Calculated properties

Br5Li4ScTe in C2/m / HSE06 / volume per atom 24.8 A^3/atom
O3PoRa in R3c / HSE06 / theoretical E_g^dir 3.02 eV / volumetric mass density 8.77 g/cm^3